First-principles data

- WY6S12 (R-3), -1.6% (0001) biaxial strain: TASK electron effective mass m* 0.97 m0
- Cs2NaYbCl6 (Fm-3m), +2.4% biaxial strain in the (001) plane: r2SCAN meta-GGA electron effective mass m* 1.29 m0
- TaCrSr2O6 (P4/mcc): r2SCAN meta-GGA (remark: not the ground state) electron effective mass m* 0.63 m0
- GaInCu2S4 (I-42m), P = 3 GPa: HSE06 hybrid DFT electron effective mass m* 0.18 m0
- PbGe2Cl6 (C2/m): HSE06 hybrid DFT electron effective mass m* 0.52 m0
- BaGe3Te4 (Pm): DFT (PBEsol) electron effective mass m* 0.31 m0
- Al5Sb3Se3 (Pmm2), +2.4% axial strain in the [010] direction: r2SCAN meta-GGA electron effective mass m* 0.24 m0
- LiTaS3 (Pnma): DFT (PBEsol) (remark: doubtful: the gap is so narrow that the bands may be inverted) electron effective mass m* 0.53 m0
- double perovskite TaLa2NaO6, +2.4% biaxial (100) strain at constant perpendicular cell length: DFT (PBEsol) (remark: doubtful) electron effective mass m* 2.38 m0
- CsBH2F2 (P1): optB88-vdW electron effective mass m* 0.99 m0
- AuS2Cl (C2221), +1% strain along [100], no Poisson relaxation: r2SCAN+D3(BJ) (remark: doubtful) electron effective mass m* 0.85 m0
- Sc2Sr3O6 (I4/mmm): r2SCAN+rVV10 electron effective mass m* 1.30 m0
- Tl3WO3F3 (R3), at 2 GPa: HSE06 hybrid DFT electron effective mass m* 0.63 m0
- AlIn2B2N5 (R3m): LAK electron effective mass m* 0.28 m0
- KRbC2O2 (Cmcm), +3% axial strain in the [010] direction: PBEsol+D3(BJ) electron effective mass m* 0.64 m0
- Ca4Mg2As2BiSb (Cm), +0.5% axial strain in the [001] direction: r2SCAN meta-GGA electron effective mass m* 0.34 m0
- Al4InP4Sb (R3m): HSE06 hybrid DFT electron effective mass m* 0.34 m0
- PbSnSSe (Pm): rev-vdW-DF2 electron effective mass m* 0.20 m0
- PbHgSe (P3m1): r2SCAN meta-GGA electron effective mass m* 0.21 m0
- PtS2 (P63mc): HSE12s electron effective mass m* 0.33 m0
- MgCd2HgS4 (I-42m), -0.8% uniaxial strain along [100]: r2SCAN meta-GGA electron effective mass m* 0.18 m0
- CsSbTe2 (R3m), +2.4% shear strain between [0001] and [11-20]: DFT (PBEsol) electron effective mass m* 0.14 m0
- C5H4N2O3S2 (P-1): rVV10 electron effective mass m* 2.35 m0
- ZnHg2Mg2Te5 (I-4m2), +1% (001) biaxial strain: r2SCAN meta-GGA electron effective mass m* 0.10 m0